{"compound": "amorphous SiO₂ with 4.1 OH/nm²", "system": "reaction O-H* + GaCl3 → O-GaCl2* + HCl, 1.45 nm² cell", "method": "HSE06-D3(BJ)//r2SCAN+rVV10", "remark": "r2SCAN+rVV10 missed its lab check on barriers; one patch of a glass that a learned potential made; the reference surface relaxed to a lower form; the slab has a lower form", "transition-state energy (relative to the separated reactants) [eV]": -0.46}
{"compound": "clean (0001) facet of Ru", "system": "reaction [C2H3O2]* + Ti(NMe2)4 → NMe2* + [C2H3O2]Ti(NMe2)3* (Ti(NMe2)4 = tetrakis(dimethylamido)titanium) at a full inhibitor layer of acetic acid (bound by AcOH → C2H3O2* + ½ H2; 7.6 per nm²), less one molecule per cell,, 1.57 nm² cell", "method": "rev-vdW-DF2//r2SCAN+rVV10", "remark": "not checked against measurements", "transition-state energy (relative to the separated reactants) [eV]": 2.04, "activation barrier (from the adsorbed state) [eV]": 2.52}